{"formula": "TlOsI6", "sg": "R-3m, #166", "xc": "DFT (LDA)", "remark": "doubtful: it includes the strain energy of another functional's geometry", "ΔHf [eV per atom]": -0.52}
{"formula": "RhCoHf2", "sg": "P4/mmm, #123", "xc": "DFT-PBEsol", "ΔHf [eV per atom]": -0.63}
{"formula": "ZrSnBr6", "sg": "C2/m, #12", "xc": "SCAN", "remark": "doubtful: it includes the strain energy of another functional's geometry", "ΔHf [eV per atom]": -1.41}
{"formula": "Sc8C4S2TeSe", "sg": "Imm2", "xc": "DFT-HSE06", "remark": "doubtful: it includes the strain energy of another functional's geometry", "ΔHf [eV per atom]": -1.36}